Calculated properties

When the aqueous conversion of [Sn(OH)(H2O)3]⁺ (seesaw, singlet) to [Sn(OH)(H2O)4]⁺ (square pyramidal, singlet) (equation balanced using liquid H2O) is calculated with ωB97M-V/SMD//B3LYP-D4 with 12 explicit outer waters and a learned potential's vibrations (remark: not checked against measurements; unsure by about 10 kJ/mol), the standard Gibbs energy difference (products − reactants) at 25 °C is 5.0 kJ mol⁻¹. When the aqueous conversion of [Bi(HO2)2(H2O)4]⁺ (roughly octahedral, singlet, ligand bound by 2 O, protonated at O ×2) to [Bi(HO2)2(H2O)3]⁺ (square pyramidal, singlet, ligand bound by 2 O, protonated at O ×2) (balanced by liquid water; ligand, in any protonation state: peroxide) is calculated with ωB97M-V/SMD//B3LYP-D4 with no outer waters (remark: not checked against measurements), the standard Gibbs energy difference (products − reactants) at 25 °C is -2.1 kJ mol⁻¹. We ran r2SCAN-D4/SMD//B3LYP-D4 with no outer waters on the aqueous conversion of [Zr(C2H5NO2)(OH)2(H2O)4]²⁺ (distorted dodecahedral, singlet, ligand bound by 2 carboxyl O, protonated at amine N) to [Zr(C2H5NO2)(OH)2(H2O)3]²⁺ (octahedral, singlet, ligand bound by 1 carboxyl O, protonated at amine N) (balanced by liquid water; ligand, in any protonation state: glycinate) (remark: not checked against measurements) and found that its standard Gibbs energy difference (products − reactants) at 25 °C is 7.0 kJ mol⁻¹. When the aqueous conversion of [Ni(C6H6O7)(H2O)3] (octahedral, triplet, ligand bound by 1 alcohol OH and 2 carboxyl O, protonated at carboxyl O and coordinated alcohol O) to [Ni(C6H6O7)(H2O)5] (octahedral, triplet, ligand bound by 1 carboxyl O, protonated at alcohol O and carboxyl O) (balanced by liquid water; ligand, in any protonation state: citrate) is calculated with LC-ωPBE-D3(BJ)/SMD//B3LYP-D4 with no outer waters (remark: not checked against measurements), the standard Gibbs energy difference (products − reactants) at 25 °C is 33.1 kJ mol⁻¹. We ran ωB97M-V/SMD//B3LYP-D4 with no outer waters on the aqueous conversion of [Co(OH)2(H2O)4]⁺ (octahedral, singlet) to [Co(OH)2(H2O)4]⁺ (octahedral, quintet) (remark: not checked against measurements) and found that its standard Gibbs energy difference (products − reactants) at 25 °C is 7.9 kJ mol⁻¹. When the aqueous conversion of [Ni(NH3)3(OH)(H2O)2]⁺ (octahedral, triplet) to [Ni(NH3)3(OH)]⁺ (square planar, singlet) (equation balanced using liquid H2O) is calculated with r2SCAN-D4/SMD//B3LYP-D4 with no outer waters (remark: not checked against measurements), the standard Gibbs energy difference (products − reactants) at 25 °C is 15.4 kJ mol⁻¹. When the aqueous conversion of [Ti(C4H3O5)(OH)(H2O)2] (distorted octahedral, singlet, ligand bound by 1 alcohol O and 2 carboxyl O) to [Ti(C4H5O5)(OH)3] (octahedral, singlet, ligand bound by 1 alcohol OH and 2 carboxyl O, protonated at carboxyl O and coordinated alcohol O) (balanced by liquid water; ligand, in any protonation state: L-malate) is calculated with ωB97M-V/SMD//B3LYP-D4 with no outer waters (remark: not checked against measurements), the standard Gibbs energy difference (products − reactants) at 25 °C is 9.7 kJ mol⁻¹. When the aqueous conversion of [Zn(C3H5O3)(H2O)5]⁺ (octahedral, singlet, ligand bound by 1 carboxyl O, protonated at alcohol O) to [Zn(C3H5O3)(H2O)4]⁺ (octahedral, singlet, ligand bound by 1 alcohol OH and 1 carboxyl O, protonated at coordinated alcohol O) (balanced by liquid water; ligand, in any protonation state: L-lactate) is calculated with r2SCAN-D4/SMD//B3LYP-D4 with no outer waters (remark: not checked against measurements), the standard Gibbs energy difference (products − reactants) at 25 °C is -3.7 kJ mol⁻¹. When the aqueous conversion of [CeF4(OH)(H2O)]²⁻ (octahedral, doublet) to [CeF4(OH)]²⁻ (trigonal bipyramidal, doublet) (equation balanced using liquid H2O) is calculated with LC-ωPBE-D3(BJ)/SMD//B3LYP-D4 with no outer waters (remark: not checked against measurements), the standard Gibbs energy difference (products − reactants) at 25 °C is -9.1 kJ mol⁻¹. When the aqueous conversion of [Pb(OH)(H2O)4]⁺ (roughly square pyramidal, singlet) to [Pb(OH)(H2O)]⁺ (bent, singlet) (balanced by liquid water) is calculated with PBE0-D3(BJ)/SMD//B3LYP-D4 with no outer waters (remark: not checked against measurements), the standard Gibbs energy difference (products − reactants) at 25 °C is -3.6 kJ mol⁻¹. We ran ωB97M-V/SMD//B3LYP-D4 with no outer waters on the aqueous conversion of [Ru(HO2)(H2O)5]³⁺ (octahedral, triplet, ligand bound by 1 O, protonated at O) to [Ru(HO2)(H2O)5]³⁺ (octahedral, singlet, ligand bound by 1 O, protonated at O) (ligand, in any protonation state: peroxide) (remark: not checked against measurements; a structure keeps a stray imaginary mode; a ligand is largely a radical, so the oxidation state is only formal) and found that its standard Gibbs energy difference (products − reactants) at 25 °C is 29.0 kJ mol⁻¹. When the aqueous conversion of [Sb(C2H3O2)(OH)2(H2O)] (seesaw, singlet, ligand bound by 1 carboxyl O) to [Sb(C2H4O2)(OH)3] (seesaw, singlet, ligand bound by 1 carboxyl O, protonated at carboxyl O) (balanced by liquid water; ligand, in any protonation state: acetate) is calculated with r2SCAN-D4/SMD//B3LYP-D4 with no outer waters (remark: not checked against measurements), the standard Gibbs energy difference (products − reactants) at 25 °C is 2.6 kJ mol⁻¹.